Calculated properties

Compound	Space group	System	Theory	Remark	Calculated bandgap energy [eV]
Ru₁₃Ir₃	No. 123	-	PBEsol	-	0.00
Hf₃Mn₂Pd	No. 123	-	HSE06	-	0.00
GaAl₇P₂As₆	No. 6	-	HSE06	-	2.09
Sr₂CoO₃Cl	No. 129	antiferromagnetic order between adjacent (100) planes	r²SCAN	doubtful: the run may have ended in a false, metastable or unconverged electronic or spin state	0.00
YS2	P21/c	-	r²SCANh	-	1.21
MnCu4Al5	P4/mmm	-	LDA	-	0.00
TiIrO₄	No. 109	-	optB88-vdW	-	0.00
KTlCdSnS4	I222	-	HSE06	-	3.28